First-principles data

a 5-layer stack of MoS2 in AbA CaC AcA BaB AbA stacking, sites lettered from the bottom, anions in capitals | r2SCAN+rVV10 (remark: not checked against measurements) | VBM at Γ relative to the vacuum level above: -5.476 eV | contribution of layer 1 from the bottom to the valence band maximum: 11 % | contribution of layer 2 from the bottom to the valence band maximum: 35 % | contribution of layer 3 from the bottom to the valence band maximum: 36 % | contribution of layer 4 from the bottom to the valence band maximum: 16 % | contribution of layer 5 from the bottom to the valence band maximum: 2 %
4-layer stack of BN in Ab Bc Ab Ba stacking, site letters run upward through the stack, cations lowercase and anions uppercase | DFT (LDA) (remark: not checked against measurements) | Ev vs. top-surface vacuum level: -6.134 eV | vacuum-aligned CBM (top-side vacuum reference): -1.953 eV